formula  symmetry  system  theory  remark  result
SiH3 adsorbed on Si-terminated tetragonal MoSi2(112) precovered with 7.3 O per nm²  -  1.24 nm² cell  optB88-vdW//rev-vdW-DF2  the same calculation in rev-vdW-DF2 missed its lab check on clean surfaces; the surface itself rearranges; the layer rearranges into a lower form than its reference; the layer has a lower arrangement that the search missed; may include a further rebuilding of the surface  ΔE_f [SiH₄(g)/H₂(g) reference] -1.06 eV; weakening of adsorption relative to the clean surface (positive if weaker) -0.26 eV
CH₂C(O)CHC(CH₂)O* → CH₂C(O)CHC(CH)O* + H* on Rh(111) precovered with 6.0 CO/nm²  -  periodic surface cell of 1.01 square nanometres  RPBE//rev-vdW-DF2  -  reaction barrier measured from the adsorbed reactant 1.21 eV; activation energy of the reverse reaction from the separately adsorbed products 0.97 eV; ΔE_TS relative to the clean surface (gas-phase reference for both) 1.24 eV
SiHCl₃ on Ru(0001)  -  -  optB88-vdW//rev-vdW-DF2  the same calculation in rev-vdW-DF2 missed its lab check on binding energies; some starts fell apart, so it may be short-lived  harmonic Gibbs free energy of adsorption at 10 Pa and 200 °C 0.62 eV; harmonic Gibbs free energy of adsorption at 10 Pa and 300 °C 0.86 eV; harmonic Gibbs free energy of adsorption at 10 Pa and 400 °C 1.10 eV
LaF₃ (0001)  -  reaction La* + 3 F* + 2 HCl(g) → La vacancy + LaFCl2(g) + 2 HF(g) at a top La atom (originally bonded to 9 F), in-plane supercell area: 1.33 nm2  HSE06-D3(BJ)//r2SCAN+rVV10  r2SCAN+rVV10 missed its lab check on which materials etch  ΔE_rxn per atom removed (overall reaction) 5.80 eV
reaction Ti(CH3CH(CH3)O)3N* → Ti(CH3CH(CH3)O)2N* + CH3CH(CH3)O* on N/Ti-terminated TiN(100)  -  -  optB88-vdW//rev-vdW-DF2  this method puts whole depositions too far uphill  surface reaction energy ΔE, each adsorbate in its own cell 0.73 eV
Si(nPr)Cl3 adsorbed on bare Co(0001)  -  non-dissociative adsorption, θ = 1.19 nm⁻²  vdW-DF2  the same calculation in r2SCAN+rVV10 missed its lab check; at best metastable, as a reacted form is lower in r2SCAN+rVV10  adsorption energy E_ads (negative = exothermic) -0.56 eV
the reaction NH2* → NH* + H* on Si-terminated Mo3Si(110)  -  -  harmonic transition-state theory on r2SCAN+rVV10//rev-vdW-DF2  the same calculation in rev-vdW-DF2 missed its lab check on barriers  decadic logarithm of the forward rate coefficient in s⁻¹ at 200 °C -2.2; decadic logarithm of the forward rate coefficient in s⁻¹ at 300 °C 0.5; decadic logarithm of the forward rate coefficient in s⁻¹ at 400 °C 2.4; base-10 logarithm of the per-site reverse rate constant in s⁻¹ at 300 °C and unit coverages 3.8
cubic molybdenum  Im3̄m, #229  substitutional lithium atom  r2SCAN + defect scattering theory  -  specific residual resistivity (dilute limit) 4.12 μΩ cm per at.%